First-principles data

With DFT-r2SCAN, we obtain for the (221) face of Cr3Si-type Mo3Pt a surface energy of 2.9 J/m2.

Calculations on the (20-21) face of Zr2TcAl3 (space group P63/mmc) with DFT-r2SCAN yield a surface energy of 2.0 J/m2.

With r²SCAN+rVV10, we obtain for the (001) face of SrGd2O4 (space group Pnma) a surface energy of 1.1 J/m2.

With DFT-PBEsol, we obtain for the (110) face of Mn2FeSi (space group F-43m) a surface energy of 3.0 J/m2.

Calculations on the (10-10) face of hexagonal palladium silicide with DFT-r2SCAN yield a surface energy of 1.5 J/m2.

Calculations on the (111) surface of Hg8Cd3MnTe12 (space group P1) with r²SCAN+rVV10 yield a surface energy of 0.4 J/m2.

With DFT-r2SCAN, we obtain for the (50-51) face of Rh3Sb2 (space group P-6m2) a surface energy of 1.3 J/m2.

Calculations on the (110) face of chalcopyrite cadmium germanium arsenide with r²SCAN+rVV10 yield a surface energy of 0.7 J/m2.